Calculated properties

With r²SCAN+U, we obtain for FeLiSiO4 in #7 a density of 3.00 g/cc and a formation energy ΔEcp relative to the most competing phases of 48 meV/atom.